Computed values

Task: estimate the PBEsol on HSE06 geometries result for Zr on La's site next to a vacancy of O in hexagonal La2O3 [P-3m1] (charge -2, spin 3/2, on the O site with 4 La at a mean 2.39 Å, about C3v symmetry, nucleus: La with 7 O at 2.36 to 2.79 Å, 3.7 Å from the atom with the most spin) (remark: hardly checked against measurements for such a metal; the orbital term is left out, and may be large; the isotropic part lacks core polarization).
Answer: isotropic HFCC for lanthanum-139 52.1 MHz and anisotropic ¹³⁹La hyperfine coupling constant b (A∥ = a + 2b) 6.13 MHz